Calculated properties

rev-vdW-DF2 gives the reaction Ni(CH3NC(CH3)NCH2)(Me-amd)* → Ni(Me-amd)* + CH3NC(CH3)NCH2* on Al-terminated Ni2Al3(10-11) (Me-amd: N,N'-dimethylacetamidinate) a r(Ni···N) of the scissile bond in the transition structure of 2.79 Å, an absolute value of the transition-state imaginary frequency, frozen slab of 73 cm-1, a transition-state net Bader charge of the adsorbate of -3.93 e and a ZPE correction to the forward barrier of -0.01 eV.